Simulation summary

Calculations on hexagonal Nb₂SrBa₃O₉ in P6₃/m with r2SCAN yield an E_form of -3.19 eV atom⁻¹.